DFT results

cubic BAs (space group F-43m), (110) surface, 11.9 Å film by DFT-PBE => electron affinity 4.92 eV
HfSnO4 (hafnium tin oxide) (space group Cmmm), (010) face, 13.8 Å thick by r2SCAN+rVV10 => electron affinity 5.22 eV
HfTiS4 (hafnium titanium sulfide) (space group P2/m), nanosheet, 2L by DFT (LDA) => electron affinity 6.03 eV
In3AlGa2S3Se3, nanosheet by vdW-DF (remark: doubtful) => electron affinity 3.93 eV
(010) GeSiO4 surface (space group Cmmm), 15.3 Å thick by r2SCAN+D3(BJ) => electron affinity 4.89 eV
HfO2 (hafnium oxide), (001)-oriented film, thickness ≈ 8 Å by DFT-PBE => electron affinity 3.00 eV
BiSbTe3 (space group P2/m), nanosheet, 2L by DFT-HSE06 => electron affinity 4.25 eV
(100) monoclinic InGaO3 surface, 19.4 Å thick by HSE06@PBE => electron affinity 4.83 eV
TiO2 (titanium oxide) (space group Pnma), (001) face, 13.5 Å thick by rSCAN => electron affinity 3.97 eV [experiment: TiO2 (rutile, P42/mnm): electron affinity = 3.9 eV (approximate)]
Sn3SSe5 (space group R3), sheet, 2 layers by PBE+D3(BJ) (remark: doubtful) => electron affinity 5.20 eV
WMoO6 (space group Pmc21), sheet, 1 layer by DFT (LDA) (remark: doubtful) => electron affinity 7.95 eV
(001) rutile-type SiO2 surface, 9.4 Å thick by DFT-PBE => electron affinity 4.13 eV [experiment: SiO2 (phase not stated): electron affinity = 0.9 eV]
CsLaNF (space group R3m), (11-20) surface, 5.8 Å film by DFT-PBE => electron affinity 1.26 eV
(001) trirutile CoTa2O6 surface, 18.0 Å thick by DFT-HSE06 => electron affinity 3.61 eV
cassiterite (SnO2), (100) face, 9.7 Å thick by RPBE+D3 => electron affinity 6.45 eV [experiment: SnO2 (rutile, P42/mnm): electron affinity = 4.5 eV (approximate, from conduction band minimum versus vacuum)]
(010) Al3PAsSb surface (space group Cm), 4.1 Å thick by HSE06@PBE => electron affinity 3.43 eV
InAs, (110) film, about 13 Å thick by DFT (LDA) => electron affinity 4.56 eV
HfSe2 (hafnium selenide) (space group P2_1/c), (001) face, 6.5 Å thick by DFT-r2SCAN => electron affinity 4.88 eV
YZnAsO (space group P4/nmm), (100) surface, 4.0 Å film by DFT-PBE => electron affinity 3.22 eV
(11-20) Tl2ClBr surface (space group R-3m), 4.5 Å thick by vdW-DF-C09 => electron affinity 2.01 eV
(100) SrBiO2Cl surface (space group Cmcm), 8.5 Å thick by DFT-r2SCAN => electron affinity 3.93 eV
(001) BC8 C surface, H-terminated 8.9 Å slab by PBE0@PBE => electron affinity 0.47 eV
(11-20) Hg2STe surface (space group R3m), 8.7 Å thick by DFT-PBE => electron affinity 4.37 eV
(11-20) MgHg2STe2 surface (space group P3m1), 4.5 Å thick by PBEsol+D3(BJ) => electron affinity 3.67 eV